Calculated properties

When Co on the Ni site (5-fold site) in ScNi2Ge3 [Fmmm] (substitution level 1/8) is calculated with PET-OMat-S (machine-learned potential), the substitution energy is 0.25 eV.